First-principles data

Cs2NaScH6 in #225 by HSE06 => theoretical energy gap 4.21 eV